Calculated properties

| compound | space group | case | theory | remark | result |
|---|---|---|---|---|---|
| Sc2H2ClBr3 | P3m1 | Se_Br (site 3 of 3), 1 out of 12 | r²SCAN+D3(BJ) | doubtful: the moment doesn't fit the electron count, so bands are partly filled on this k-mesh | net spin magnetisation per cell 0.888 μB; maximum site-projected spin moment 0.343 μB |
| InGaAl4As6 | P3m1 | v_Al (q = 0) (site 4 of 4), 48 atoms per supercell | LDA | doubtful: the moment doesn't fit the electron count, so bands are partly filled on this k-mesh | net spin magnetisation per cell 0.777 μB; maximum site-projected spin moment 0.156 μB |
| C | P6/mmm | H_i (q = 0), 72 atoms per supercell | rev-vdW-DF2 | - | net spin magnetisation per cell 0.999 μB; maximum site-projected spin moment 0.350 μB |
| BiInMn2O6 | R3 | Mg substituting for Mn (site 1 of 2), 1 in 8 | r2SCAN | - | net spin magnetisation per cell 27 μB; maximum site-projected spin moment 3.958 μB |
| Ba3NiO4 | R-3c | Zn_Ni, 1 out of 4 | PBEsol | - | net spin magnetisation per cell 6 μB; maximum site-projected spin moment 1.231 μB |
| Mg3Cd2Zn3O8 | Cm | neutral Mg vacancy (site 1 of 3), 32-atom cell | r2SCAN | - | net spin magnetisation per cell 2 μB; maximum site-projected spin moment 0.465 μB |
| TlSnCl3 | R-3 | Ga_Sn, 1 out of 6 | LDA | - | net spin magnetisation per cell 1 μB; maximum site-projected spin moment 0.401 μB |
| MgAl2Se4 | - | Cd_Al in a sheet, 1 out of 8 | PBEsol | doubtful: the moment doesn't fit the electron count, so bands are partly filled on this k-mesh | net spin magnetisation per cell 0.638 μB; maximum site-projected spin moment 0.127 μB |
| InAl2P3 | P3m1 | v_Al (q = 0) (site 1 of 4), 48 atoms per supercell | PBEsol | doubtful: the moment doesn't fit the electron count, so bands are partly filled on this k-mesh | net spin magnetisation per cell 1.21 μB; maximum site-projected spin moment 0.315 μB |
| NaH2I | P21/m | Te_I, 1 out of 8 | optB88-vdW | - | net spin magnetisation per cell 1 μB; maximum site-projected spin moment 0.769 μB |
| LiP | P21/c | Te_P (4-fold site), 1 out of 32 | MS1 | - | net spin magnetisation per cell 0.999 μB; maximum site-projected spin moment 0.219 μB |
| stannite Cu2CdSnSe4 | I-42m | Ru_Cu, 1 out of 8 | r²SCAN+D3(BJ) | - | net spin magnetisation per cell 2.926 μB; maximum site-projected spin moment 1.655 μB |
| Sc7CoCl12 | R-3 | Co_Cl (q = 0) (site 1 of 2), 40 atoms per supercell | r2SCAN | - | net spin magnetisation per cell 0.000 μB; maximum site-projected spin moment 0.971 μB |
| CsFeGaF6 | P312 | O_i (q = 0), 27 atoms per supercell | r2SCAN | - | net spin magnetisation per cell 14 μB; maximum site-projected spin moment 3.901 μB |
| YHBr2 | R3m | H_i (q = 0), 28 atoms per supercell | rVV10 | - | net spin magnetisation per cell 0.985 μB; maximum site-projected spin moment 0.062 μB |
| ε-InSe | - | Cr_In (site 1 of 2), dopant: Cr, 25% | vdW-DF-cx | doubtful: the moment doesn't fit the electron count, so bands are partly filled on this k-mesh | net spin magnetisation per cell 3.292 μB; maximum site-projected spin moment 3.232 μB |
| Cd3ZnSn2O8 | Imm2 | Ga substituting for Sn, 1 in 4 | r²SCAN+D3(BJ) | - | net spin magnetisation per cell 1 μB; maximum site-projected spin moment 0.175 μB |
| ThFeH6 | R-3m | Y_Th, 1 out of 4 | r²SCAN+SOC | - | net spin magnetisation per cell 0.997 μB; maximum site-projected spin moment 0.430 μB; largest magnitude of the atomic orbital moment μL 0.004 μB |
| LiCd2GaS4 | I-42m | Au_Cd, 1 out of 8 | r2SCAN | doubtful | net spin magnetisation per cell 0.340 μB; maximum site-projected spin moment 0.095 μB |
| ordered Cs1.5Rb0.5AuP | Pm | v_P (q = 0) (6-fold site), 32 atoms per supercell | r2SCAN | doubtful: the moment doesn't fit the electron count, so bands are partly filled on this k-mesh | net spin magnetisation per cell 0.749 μB; maximum site-projected spin moment 0.019 μB |
| β-Mn3Al9Si | - | Pb_Al (13-fold site), 1 out of 18 | r2SCAN | doubtful | net spin magnetisation per cell 10.94 μB |
| Mn4CrSe8 | R-3m | Ge_Mn (site 1 of 2), 1 out of 8 | HSE06 | - | net spin magnetisation per cell 31 μB; maximum site-projected spin moment 4.474 μB |
| H2FePO5 | C2/c | N_O (next to 2 H), dopant: N, 5% | r²SCAN+rVV10 | not the ground state; doubtful: the cell isn't fully relaxed | net spin magnetisation per cell 19 μB; maximum site-projected spin moment 4.071 μB |
| Ba2LuBiO6 | Fm-3m | v_Ba (q = 0), 30 atoms per supercell | PBEsol | - | net spin magnetisation per cell 2 μB; maximum site-projected spin moment 0.133 μB |
| 3R-CuInO2 | - | Ni_In, 1 out of 7 | SOGGA11 | - | net spin magnetisation per cell 1 μB; maximum site-projected spin moment 1.183 μB |
| LiTlPb2O6 | R3 | In_Pb (site 2 of 2), 1 out of 8 | M11 | - | net spin magnetisation per cell 1 μB |
| CdCN2 | R-3m | Mo_Cd, 1 out of 8 | PBEsol | - | net spin magnetisation per cell 2.031 μB; maximum site-projected spin moment 1.485 μB |
| ordered In0.25Al0.75N | Pm | v_N (q = 0) (site 6 of 8), 32 atoms per supercell | r²SCAN+D3(BJ) | doubtful: the moment doesn't fit the electron count, so bands are partly filled on this k-mesh | net spin magnetisation per cell 0.704 μB; maximum site-projected spin moment 0.039 μB |
| MgAl2O4 spinel | - | Lu_Mg, 1 out of 8 | HSE06 | doubtful | net spin magnetisation per cell 0.000 μB; maximum site-projected spin moment 0.000 μB |
| Ti2SnPtS8 | P3m1 | v_Ti (q = 0) (site 1 of 2), 36 atoms per supercell | r²SCAN+rVV10 | doubtful: the moment doesn't fit the electron count, so bands are partly filled on this k-mesh | net spin magnetisation per cell 2.258 μB; maximum site-projected spin moment 0.272 μB |
| MnZnFe4O8 | F-43m | F_i (q = 0), 28 atoms per supercell | HSE06 | - | net spin magnetisation per cell 17 μB; maximum site-projected spin moment 4.071 μB |
| FeN4 | P-1 | C_N (3-fold site), 1 out of 28 | HISS | - | net spin magnetisation per cell 1 μB; maximum site-projected spin moment 1.028 μB |